At the ωB97X-D3(BJ) level, the gas-phase reaction MoH2Cp2 + cyclo[OSiH2OSiH2] → MoH(OSiH2OSiH3)Cp2 (second reactant: a molecular model of a siloxane ring of two Si; surface modeled: silica) shows a Hirshfeld charge on the Mo in the product of 0.51 e and a Hirshfeld charge on the Si at the reaction site in the product of 0.38 e.

At the ωB97X-D3(BJ) level, the gas-phase oxidative addition MoCp2 + H2O → MoHCp2(OH) shows a Hirshfeld charge on the Mo in the product of 0.49 e.

According to ωB97X-D3(BJ), the gas-phase reaction Mo(CO)5 + Si(NH2)(OSiH3)3 → MoH(NHSi(OSiH3)3)(CO)5 (second reactant: a molecular model of an amino group on oxide; surface modeled: silicon oxynitride) (remark: the product's new H bridges the metal and a ligand's carbon) has a Hirshfeld charge on the Mo in the product of 0.33 e.